Simulation summary

amorphous In-Ga-Zn oxide (In:Ga:Zn = 1:1:4), Zn atom (bonded to 4 O; 3.83 Å from the defect) at an O vacancy holding one H (charge +1; as H on metal; the missing O was bonded to 2 In and 2 Zn; nearest metals In at 1.9 Å, Zn at 2.0 Å, Zn at 2.2 Å, In at 3.0 Å and Ga at 3.0 Å); LAK on r2SCAN geometries (remark: such values missed their lab check; a learned potential made the glass); ⁶⁷Zn quadrupolar coupling constant C_Q: 21.9 MHz
slab of Pca2_1 Hf0.5Zr0.5O2(001) in contact on both sides with the Si face of short-circuited CoSi2(001) electrodes, 8 cation planes thick, ordered alloy, fluorite-type CoSi2 strained to fit the film, abrupt single-domain model, polarization counted from cubic fluorite, with 1/2 O added for each outermost cation at its top interface, polarized away from the top interface; r2SCAN+rVV10 (remark: the same calculation in HSE06 missed its lab check; the electrode is strained by up to 5.1%); electron Schottky barrier height with polarization pointing away from the interface: 2.57 eV; n-type Schottky barrier with polarisation pointing towards the interface: 1.69 eV; depth of the valence-band maximum below the electrode Fermi level (P away from the interface): 2.02 eV; p-type Schottky barrier with polarisation pointing towards the interface: 2.89 eV
amorphous-phase In2O3, O atom (bonded to 3 In; 3.02 Å from the defect) at an O vacancy holding one H (charge +1; as H on metal; the missing O was bonded to 4 In; nearest metals In at 2.0 Å, In at 2.1 Å, In at 2.2 Å, In at 2.9 Å and In at 3.5 Å); r²SCAN (remark: not checked against measurements; a learned potential made the glass; without the cell's charged background, about 0.2 eV higher per unit of positive charge; with the core hole its sign may differ); initial-state contribution to the O 1s binding energy shift from the average over O atoms in the defect-free film: -0.13 eV; O 1s binding energy shift without final-state effects, relative to the same atom in the absence of the defect: 0.11 eV
GaAlSb2 [P-4m2], Cd on Al's site, an ordered alloy; HSE06 (remark: spin-orbit coupling matters here, and is left out; may be too deep; not checked against measurements); (0/−1) charge transition level above the VBM: 0.17 eV; (0/−1) charge transition level below the CBM: 0.92 eV
BCl3 on clean amorphous HfO2, coverage 0.84 per nm², intact; HSE06-D3//r2SCAN+rVV10 (remark: not checked against measurements; one small patch, and a learned potential made the glass; at best metastable, as a reacted form is lower in r2SCAN+rVV10); E_slab+ads − E_slab − E_ads,free: -2.40 eV
hydroxylated (0001) surface of wurtzite ZnO with 5.6 bridging OH groups per nm², N atom (in C9H17N2Zr; bonded to 2 C and Zr, and to Zn of the surface; one of 2 alike) of the adsorbed product of the step O-H* + ZrCp(NMe2)3 → O-Zr(C5H5)(NMe2)2* + HNMe2, coverage 0.92 per nm²; r2SCAN ΔSCF on r2SCAN+rVV10 geometries (remark: not checked against measurements; the slab has an unscreened polarization field; the product may have lower forms); nitrogen 1s core-level binding-energy shift relative to gas-phase CpZr(NMe2)3 N bonded to 2 C and Zr, averaged over 3 atoms: -1.84 eV; initial-state part of the N 1s shift (relative to N bonded to 2 C and Zr in gaseous ZrCp(NMe2)3, a mean over 3 such atoms): -0.75 eV; final-state (screening) part of the N 1s shift (relative to N bonded to 2 C and Zr in gaseous ZrCp(NMe2)3, a mean over 3 such atoms): -1.09 eV
non-crystalline Si3N4 with surface concentrations [NH2] = 4.3 nm⁻² and [NH] = 4.3 nm⁻², etch step (*N)2Si(OH)2 + H2O(g) + H2O(g) → (*N)Si(OH)3 + *NH + H2O(g) (H2O breaking the Si-N back bond, with a second H2O as the proton's relay; once the site has reacted with 1 H2O), at the Si that starts bonded to O at 1.63, O at 1.66, N at 1.75 and N at 1.79 Å, whose 1.75 Å bond breaks, 1.16 nm² cell; HSE06-D3(BJ)//r2SCAN+rVV10 (remark: not checked against measurements; a better way to the gas may need less; its edge-sharing tetrahedra may be unusually reactive; one patch of a glass that a learned potential made; one site of one small amorphous model; the surface is metastable, as it has a lower form); desorption energy of the gas-phase product: 0.34 eV
AlCo [Pm-3m], interstitial He (He(i)), most stable site, He next to 2 Co; r²SCAN (remark: run without spin, though r2SCAN would give the crystal moments; rough, from a coarse k-mesh); defect relaxation volume: 8.6 Å^3